Computed values

When a lone Cr atom adsorbed on Cl-covered Si(100)-2×1 (two Cl per dimer, one on each Si atom) is calculated with transition-state theory on HSE06//r²SCAN+rVV10 with r²SCAN+rVV10's prefactor (remark: the same calculation in r2SCAN+rVV10 missed its lab check on barriers; the adatom is metastable, as it's lower once it enters or rearranges the surface; may depend on the cell and k-mesh), the rate constant k_hop(25 °C) per path, easiest direction is 5.9e+07 s⁻¹, the rate constant k_hop(100 °C) per path, easiest direction is 4e+08 s⁻¹, the rate constant k_hop(250 °C) per path, easiest direction is 3.6e+09 s⁻¹ and the rate constant k_hop(400 °C) per path, easiest direction is 1.2e+10 s⁻¹.
When a lone Co adatom on the Ti-alloyed Al(111) surface, with Ti in 25% of top-layer sites is calculated with transition-state theory on r²SCAN+rVV10 (remark: not checked against measurements; the adatom is metastable, as it's lower once it enters or rearranges the surface; functionals disagree on its spin; the added element's arrangement is assumed), the rate constant k_hop(25 °C) per path, easiest direction is 2e+08 s⁻¹, the rate constant k_hop(100 °C) per path, easiest direction is 1.3e+09 s⁻¹, the rate constant k_hop(250 °C) per path, easiest direction is 1.1e+10 s⁻¹ and the rate constant k_hop(400 °C) per path, easiest direction is 3.5e+10 s⁻¹.
When an isolated Ta adatom on Ir(111) under 3% biaxial compressive strain is calculated with transition-state theory on PBEsol with r²SCAN+rVV10's prefactor (remark: not checked against measurements), the rate constant k_hop(25 °C) per path, easiest direction is 12000 s⁻¹, the rate constant k_hop(100 °C) per path, easiest direction is 580000 s⁻¹, the rate constant k_hop(250 °C) per path, easiest direction is 4.7e+07 s⁻¹ and the rate constant k_hop(400 °C) per path, easiest direction is 5.3e+08 s⁻¹.
We ran transition-state theory on r²SCAN+rVV10 with PBEsol's prefactor on an isolated Al adatom on Ti(0001) under 1.5% biaxial compressive strain (remark: not checked against measurements; only a scale, as the barrier is under 3 kT) and found that its rate constant k_hop(100 °C) per path, easiest direction is 2.7e+11 s⁻¹, its rate constant k_hop(250 °C) per path, easiest direction is 5.7e+11 s⁻¹ and its rate constant k_hop(400 °C) per path, easiest direction is 8.7e+11 s⁻¹.
When a single Cl adatom on Ta(100) is calculated with transition-state theory on RPBE with r²SCAN+rVV10's prefactor (remark: the same calculation in r2SCAN+rVV10 missed its lab check on barriers; only a scale, as the barrier is under 3 kT), the rate constant k_hop(250 °C) per path, easiest direction is 3.6e+11 s⁻¹ and the rate constant k_hop(400 °C) per path, easiest direction is 6.6e+11 s⁻¹.
When a single Ta atom adsorbed on Au(111) is calculated with transition-state theory on PBEsol (remark: the same calculation in r2SCAN+rVV10 missed its lab check on barriers; the adatom is metastable, as it's lower once it enters or rearranges the surface; the prefactor is assumed, and may be tenfold off; only a scale, as the barrier is under 3 kT), the rate constant k_hop(250 °C) per path, easiest direction is 1.3e+12 s⁻¹ and the rate constant k_hop(400 °C) per path, easiest direction is 2.6e+12 s⁻¹.
When a single Ni atom adsorbed on W(211) is calculated with transition-state theory on r²SCAN+rVV10 with PBEsol's prefactor (remark: this method missed its lab check on barriers; the program warned about an electronic state; the slab's magnetism may be an artefact), the rate constant k_hop(25 °C) per path, easiest direction is 4800 s⁻¹, the rate constant k_hop(100 °C) per path, easiest direction is 280000 s⁻¹, the rate constant k_hop(250 °C) per path, easiest direction is 3e+07 s⁻¹ and the rate constant k_hop(400 °C) per path, easiest direction is 3.9e+08 s⁻¹.
We ran transition-state theory on r²SCAN+rVV10 on a single Ti atom adsorbed on Mg(0001) (remark: this method missed its lab check on barriers; only a scale, as the barrier is under 3 kT) and found that its rate constant k_hop(25 °C) per path, easiest direction is 2.3e+11 s⁻¹, its rate constant k_hop(100 °C) per path, easiest direction is 3.6e+11 s⁻¹, its rate constant k_hop(250 °C) per path, easiest direction is 5.9e+11 s⁻¹ and its rate constant k_hop(400 °C) per path, easiest direction is 7.8e+11 s⁻¹.
When a single adsorbed rhodium atom on a pseudomorphic rhodium double layer supported on Cu(111) is calculated with transition-state theory on RPBE (remark: not checked against measurements; the adatom is partly embedded, or the surface buckles under it; probably depends on the cell's size; the added element's arrangement is assumed; the prefactor is assumed, and may be tenfold off), the rate constant k_hop(25 °C) per path, easiest direction is 6.5e+10 s⁻¹ and the rate constant k_hop(100 °C) per path, easiest direction is 2e+11 s⁻¹.
When a single Ru atom adsorbed on monolayer 1T-PtSe2 is calculated with transition-state theory on r²SCAN+rVV10 (remark: this method missed its lab check on barriers; may depend on the cell and k-mesh; the prefactor is assumed, and may be tenfold off), the rate constant k_hop(25 °C) per path, easiest direction is 0.14 s⁻¹, the rate constant k_hop(100 °C) per path, easiest direction is 95 s⁻¹, the rate constant k_hop(250 °C) per path, easiest direction is 180000 s⁻¹ and the rate constant k_hop(400 °C) per path, easiest direction is 1.3e+07 s⁻¹.
We ran transition-state theory on RPBE with PBEsol's prefactor on a single Au adatom on Zr(0001) (remark: the same calculation in r2SCAN+rVV10 missed its lab check on barriers; the program warned about an electronic state; the slab's magnetism may be an artefact; only a scale, as the barrier is under 3 kT) and found that its rate constant k_hop(400 °C) per path, easiest direction is 1.3e+11 s⁻¹.
We ran transition-state theory on PBEsol with r²SCAN+rVV10's prefactor on an isolated Ru adatom on single-layer MoTe2 (remark: the same calculation in r2SCAN+rVV10 missed its lab check on barriers; the adatom is metastable, as it's lower once it enters or rearranges the surface) and found that its rate constant k_hop(25 °C) per path, easiest direction is 1.4e-05 s⁻¹, its rate constant k_hop(100 °C) per path, easiest direction is 0.050 s⁻¹, its rate constant k_hop(250 °C) per path, easiest direction is 550 s⁻¹ and its rate constant k_hop(400 °C) per path, easiest direction is 98000 s⁻¹.
We ran transition-state theory on PBEsol on an isolated Mn adatom on Rh(111) under 3% biaxial compressive strain (remark: not checked against measurements; only a scale, as the barrier is under 3 kT) and found that its rate constant k_hop(250 °C) per path, easiest direction is 1.7e+11 s⁻¹ and its rate constant k_hop(400 °C) per path, easiest direction is 3e+11 s⁻¹.
When a single B atom adsorbed on monolayer 1T-HfS2 is calculated with transition-state theory on HSE06//r²SCAN+rVV10 (remark: the same calculation in r2SCAN+rVV10 missed its lab check on barriers; the program warned about an electronic state; may depend on the cell and k-mesh; the prefactor is assumed, and may be tenfold off), the rate constant k_hop(25 °C) per path, easiest direction is 2.7e+06 s⁻¹, the rate constant k_hop(100 °C) per path, easiest direction is 6.5e+07 s⁻¹, the rate constant k_hop(250 °C) per path, easiest direction is 2.6e+09 s⁻¹ and the rate constant k_hop(400 °C) per path, easiest direction is 2.1e+10 s⁻¹.
We ran transition-state theory on RPBE with r²SCAN+rVV10's prefactor on an isolated Cu atom adsorbed on Pt(111) covered by two pseudomorphic Ru overlayers (remark: not checked against measurements; the added element's arrangement is assumed) and found that its rate constant k_hop(25 °C) per path, easiest direction is 5.2e+10 s⁻¹ and its rate constant k_hop(100 °C) per path, easiest direction is 1.1e+11 s⁻¹.
When a single Y atom adsorbed on Pd(111) is calculated with transition-state theory on RPBE with PBEsol's prefactor (remark: the same calculation in r2SCAN+rVV10 missed its lab check on barriers; the slab's magnetism may be an artefact; only a scale, as the barrier is under 3 kT), the rate constant k_hop(100 °C) per path, easiest direction is 1.1e+11 s⁻¹, the rate constant k_hop(250 °C) per path, easiest direction is 2.4e+11 s⁻¹ and the rate constant k_hop(400 °C) per path, easiest direction is 3.8e+11 s⁻¹.
When a lone W adatom on the Pt-alloyed Ru(0001) surface, with Pt in 25% of top-layer sites is calculated with transition-state theory on r²SCAN+rVV10 (remark: not checked against measurements; the added element's arrangement is assumed), the rate constant k_hop(25 °C) per path, easiest direction is 7.5e-11 s⁻¹, the rate constant k_hop(100 °C) per path, easiest direction is 2.4e-06 s⁻¹, the rate constant k_hop(250 °C) per path, easiest direction is 0.33 s⁻¹ and the rate constant k_hop(400 °C) per path, easiest direction is 240 s⁻¹.
When an individual Mg atom on an uncovered GaAs(110) substrate is calculated with transition-state theory on rev-vdW-DF2 with r²SCAN+rVV10's prefactor (remark: the same calculation in r2SCAN+rVV10 missed its lab check on barriers; the prefactor is assumed, and may be tenfold off), the rate constant k_hop(25 °C) per path, easiest direction is 16 s⁻¹, the rate constant k_hop(100 °C) per path, easiest direction is 3200 s⁻¹, the rate constant k_hop(250 °C) per path, easiest direction is 1.4e+06 s⁻¹ and the rate constant k_hop(400 °C) per path, easiest direction is 4.1e+07 s⁻¹.
We ran transition-state theory on PBEsol with r²SCAN+rVV10's prefactor on a single Pd atom adsorbed on monolayer 1T-PtS2 (remark: the same calculation in r2SCAN+rVV10 missed its lab check on barriers) and found that its rate constant k_hop(25 °C) per path, easiest direction is 1.4e+10 s⁻¹ and its rate constant k_hop(100 °C) per path, easiest direction is 3.3e+10 s⁻¹.
We ran transition-state theory on r²SCAN+rVV10 on a single Bi adatom on Re(0001) (remark: this method missed its lab check on barriers; only a scale, as the barrier is under 3 kT) and found that its rate constant k_hop(250 °C) per path, easiest direction is 5.5e+10 s⁻¹ and its rate constant k_hop(400 °C) per path, easiest direction is 1e+11 s⁻¹.
We ran transition-state theory on rev-vdW-DF2 with r²SCAN+rVV10's prefactor on a single Si atom adsorbed on monolayer 1T-HfSe2 (remark: the same calculation in r2SCAN+rVV10 missed its lab check on barriers) and found that its rate constant k_hop(25 °C) per path, easiest direction is 2700 s⁻¹, its rate constant k_hop(100 °C) per path, easiest direction is 200000 s⁻¹, its rate constant k_hop(250 °C) per path, easiest direction is 2.8e+07 s⁻¹ and its rate constant k_hop(400 °C) per path, easiest direction is 4.3e+08 s⁻¹.
We ran transition-state theory on HSE06//r²SCAN+rVV10 with r²SCAN+rVV10's prefactor on an individual Y atom on an uncovered AlN(10-10) substrate (remark: the same calculation in r2SCAN+rVV10 missed its lab check on barriers) and found that its rate constant k_hop(25 °C) per path, easiest direction is 26 s⁻¹, its rate constant k_hop(100 °C) per path, easiest direction is 4900 s⁻¹, its rate constant k_hop(250 °C) per path, easiest direction is 2e+06 s⁻¹ and its rate constant k_hop(400 °C) per path, easiest direction is 5.5e+07 s⁻¹.
When one B adatom on a single-layer h-BN sheet is calculated with transition-state theory on r²SCAN+rVV10 (remark: this method missed its lab check on barriers), the rate constant k_hop(25 °C) per path, easiest direction is 2e+08 s⁻¹, the rate constant k_hop(100 °C) per path, easiest direction is 1.9e+09 s⁻¹, the rate constant k_hop(250 °C) per path, easiest direction is 2.5e+10 s⁻¹ and the rate constant k_hop(400 °C) per path, easiest direction is 1.1e+11 s⁻¹.
We ran transition-state theory on PBEsol with r²SCAN+rVV10's prefactor on a single Co adatom on Mo(110) with Ga in a quarter of its top layer (remark: not checked against measurements; the added element's arrangement is assumed) and found that its rate constant k_hop(25 °C) per path, easiest direction is 0.033 s⁻¹, its rate constant k_hop(100 °C) per path, easiest direction is 19 s⁻¹, its rate constant k_hop(250 °C) per path, easiest direction is 26000 s⁻¹ and its rate constant k_hop(400 °C) per path, easiest direction is 1.5e+06 s⁻¹.